{"compound": "YMgPd2As2", "space_group": "P6_3/mmc, #194", "method": "r2SCAN meta-GGA", "second-order elastic constant C11 [GPa]": 193, "second-order elastic constant C12 [GPa]": 130, "second-order elastic constant C13 [GPa]": 57.8, "second-order elastic constant C33 [GPa]": 116, "second-order elastic constant C44 [GPa]": 25.0}
{"compound": "SrIr2InSn", "space_group": "P4/nmm, #129", "method": "r2SCAN meta-GGA", "second-order elastic constant C11 [GPa]": 158, "second-order elastic constant C12 [GPa]": 70.1, "second-order elastic constant C13 [GPa]": 97.7, "second-order elastic constant C33 [GPa]": 169, "second-order elastic constant C44 [GPa]": 34.5, "second-order elastic constant C66 [GPa]": 43.5}
{"compound": "Os4Al13", "space_group": "C2/m, #12", "method": "r2SCAN meta-GGA", "second-order elastic constant C11 [GPa]": 297, "second-order elastic constant C12 [GPa]": 112, "second-order elastic constant C13 [GPa]": 67.6, "second-order elastic constant C22 [GPa]": 314, "second-order elastic constant C23 [GPa]": 89.8, "second-order elastic constant C33 [GPa]": 297}
{"compound": "Ba5SrAu5", "space_group": "C2/m, #12", "method": "r2SCAN meta-GGA", "second-order elastic constant C46 [GPa]": -0.1}
{"compound": "rhombohedral NaAsF6", "space_group": "R-3", "method": "r2SCAN meta-GGA", "second-order elastic constant C11 [GPa]": 23.0, "second-order elastic constant C12 [GPa]": -2.2, "second-order elastic constant C13 [GPa]": 10.5, "second-order elastic constant C33 [GPa]": 31.3, "second-order elastic constant C44 [GPa]": 19.6, "second-order elastic constant C14 [GPa]": -9.9}
{"compound": "VCr2Rh5", "space_group": "I4/mmm", "method": "r2SCAN meta-GGA", "second-order elastic constant C11 [GPa]": 406, "second-order elastic constant C12 [GPa]": 73.6, "second-order elastic constant C13 [GPa]": 162, "second-order elastic constant C33 [GPa]": 342, "second-order elastic constant C44 [GPa]": 156, "second-order elastic constant C66 [GPa]": 76.1}
{"compound": "RbAuBr3", "space_group": "C2/m", "method": "r2SCAN+rVV10", "second-order elastic constant C46 [GPa]": -2.7}
{"compound": "MnPdAu4", "space_group": "C2/m, #12", "method": "r2SCAN meta-GGA", "remark": "elastically unstable", "second-order elastic constant C11 [GPa]": 205, "second-order elastic constant C12 [GPa]": 131, "second-order elastic constant C13 [GPa]": 138, "second-order elastic constant C22 [GPa]": 213, "second-order elastic constant C23 [GPa]": 62.5, "second-order elastic constant C33 [GPa]": 225}